DFT results

r2SCAN+rVV10 run on amorphous-phase HfSiO4, one triplet O2 molecule, at one cell's bottleneck, in a ring of 1 Hf, 5 Si and 6 O atoms, centred 1.89 Å from the nearest atom of the undisturbed glass, closest contact O to O 2.37 Å, at the transition state (remark: a learned potential made the glass; the search can miss sites where the gas takes an electron or reacts) finished: total Bader charge of the molecule = -0.07 e, retained fraction of the free molecule's spin moment, m/m_free = 0.98, bond length of the molecule = 1.228 Å, maximum atomic displacement of the glass = 0.46 Å, deformation energy of the glass = 0.67 eV
r2SCAN+rVV10 run on OSG (SiCOH) with a Si-CH2-Si to Si-O-Si ratio of 1:3 (Si32C16O48H32 cell), one CO2 molecule, at one cell's bottleneck, in a ring of 8 Si, 2 C and 6 O atoms, centred 1.58 Å from the nearest atom of the undisturbed glass, closest contact O to H 2.32 Å, at the transition state (remark: the glass is a bond-switching model) finished: total Bader charge of the molecule = -0.03 e, r_max (longest bond in the molecule) = 1.172 Å, maximum atomic displacement of the glass = 1.40 Å, deformation energy of the glass = 0.47 eV
r2SCAN+rVV10 run on porous organosilicate glass (SiCOH) with two methyl groups to three Si (modelled as Si27C18O45H54), one H2O molecule, at one cell's bottleneck, centred 2.07 Å from the nearest atom of the undisturbed glass, closest contact H to O 1.98 Å, at the transition state (remark: the glass is a bond-switching model) finished: total Bader charge of the molecule = -0.03 e, r_max (longest bond in the molecule) = 0.969 Å, maximum atomic displacement of the glass = 0.58 Å, deformation energy of the glass = 0.09 eV
r2SCAN+rVV10 run on amorphous SiBCN with 8% H (modelled as Si28B24N54C8H10), one HF molecule, at one cell's lowest site, centred 2.58 Å from the nearest atom of the undisturbed glass, closest contact H to N 1.60 Å, at rest (remark: the glass is a bond-switching model; for the intact gas, which may also react with the glass) finished: total Bader charge of the molecule = -0.10 e, bond length of the molecule = 0.993 Å, maximum atomic displacement of the glass = 0.15 Å, deformation energy of the glass = 0.07 eV
r2SCAN+rVV10 run on hydrogenated amorphous carbon (a-C:H, 36 at.% H, C96H54 cell), one HCl molecule, at one cell's bottleneck, in a ring of 17 C atoms, centred 1.51 Å from the nearest atom of the undisturbed glass, closest contact H to C 1.92 Å, at the transition state (remark: the glass is a bond-switching model; for the intact gas, which may also react with the glass) finished: total Bader charge of the molecule = -0.05 e, bond length of the molecule = 1.312 Å, maximum atomic displacement of the glass = 0.75 Å, deformation energy of the glass = 1.21 eV
r2SCAN+rVV10 run on BPSG with an atomic ratio B:P:Si = 3:2:14 (modeled as Si28B6P4O75), one CO molecule, at the top of the barrier in one periodic cell's bottleneck, closest contact 2.43 Å between C of the gas and O of the glass, opening centred 1.85 Å from the nearest atom of the undisturbed structure (remark: the glass is a bond-switching model; what the saddle joins is unconfirmed; the top is approximate, as no saddle converged) finished: total Bader charge of the molecule = -0.05 e, bond length of the molecule = 1.141 Å, maximum atomic displacement of the glass = 0.71 Å, deformation energy of the glass = 0.68 eV
r2SCAN+rVV10 run on a-SiOCN (11 at.% H, Si40O40N18C10H14 supercell), one CO2 molecule, at one cell's bottleneck, in a ring of 10 Si, 3 C and 7 O atoms, centred 1.48 Å from the nearest atom of the undisturbed glass, closest contact O to H 2.06 Å, at the transition state (remark: the glass is a bond-switching model; for the intact gas, which may also react with the glass) finished: total Bader charge of the molecule = -0.03 e, r_max (longest bond in the molecule) = 1.170 Å, maximum atomic displacement of the glass = 1.18 Å, deformation energy of the glass = 0.51 eV
r2SCAN+rVV10 run on hydrogenated amorphous silicon carbide (SiC:H) with 42% H (modelled as Si40C44H60), one HCl molecule, at one cell's lowest site, centred 1.76 Å from the nearest atom of the undisturbed glass, closest contact H to H 1.44 Å, at rest (remark: the glass is a bond-switching model; for the intact gas, which may also react with the glass) finished: total Bader charge of the molecule = -0.05 e, bond length of the molecule = 1.317 Å, maximum atomic displacement of the glass = 0.93 Å, deformation energy of the glass = 0.29 eV